DFT results

r²SCAN+U+V gives TiNbS6 (space group Pm) (element: Ti) a mean U by linear response in r2SCAN of 5.25 eV and a mean V to the ligands by linear response in r2SCAN of 0.33 eV.